First-principles data

BaMg2AgGa (space group I4mm) | PET-MAD-S 1.6 (machine-learned potential) | lowest zone-center optical phonon frequency (negative if imaginary) 79.03 1/cm
BaSrAgAuO₄ (space group P-1, no. 2) | DFT (r2SCAN) | average distance from Ba to its 6 nearest neighbors 2.726 Å